A Zn atom (bonded to 4 O; 2.58 Å from the defect) at an O vacancy holding one H (charge +1; as H on metal; the missing O was bonded to 1 In, 1 Ga and 2 Zn; nearest metals Ga at 1.8 Å, Zn at 1.9 Å, In at 2.4 Å, Zn at 2.6 Å and Ga at 3.6 Å) in amorphous In-Ga-Zn oxide (In:Ga:Zn = 1:3:2) was studied in r2SCAN (remark: such values missed their lab check; a learned potential made the glass), where its nuclear quadrupole coupling constant C_Q of ⁶⁷Zn equals 26.1 MHz and its asymmetry η_Q of the quadrupole coupling tensor equals 0.85.

Within HSE06 on r2SCAN geometries, a Zn atom (bonded to 5 O at 1.92 to 2.10 Å) in amorphous InGaZnO4 cooled from the melt at 270 K/ps (defect-free, quenched sample 5) (remark: such values missed their lab check; a learned potential made the glass) is found to have a nuclear quadrupole coupling constant C_Q of ⁶⁷Zn of 23.2 MHz.